First-principles data

Within HSE06 on r2SCAN geometries, an O atom (neighbours In at 2.10 Å (which has 4 O), In at 2.15 Å (5 O), In at 2.18 Å (5 O), Zn at 2.38 Å (5 O); 2.52 Å from the defect) at interstitial H (charge 0; as H on metal; nearest metals Zn at 1.8 Å, In at 2.1 Å, In at 2.7 Å, Ga at 3.2 Å and In at 3.5 Å) in amorphous phase of InGaZnO4 (270 K/ps quench) (remark: a learned potential made the glass; the structure isn't a minimum in HSE06; this form is never the stable one in HSE06) is found to have an atomic s spin population ρ_s in the PAW sphere of 0.003 electrons and a n_p↑ − n_p↓ within the atomic PAW sphere of 0.124 electrons.